Simulation summary

compound, symmetry, system, functional, remark, result
β-tetraphosphorus pentasulfide, -, under +3.6% shear between [100] and [010], PBEsol+D3(BJ), doubtful, hole effective mass (harmonic mean over directions) 1.936 m₀
InGaTe2, I4/mcm, +2.4% uniaxial strain along [001], PBEsol, doubtful, lattice constant a 8.194 Å; distance from In to its farthest first-shell neighbor 3.470 Å; average transverse strain -0.830 %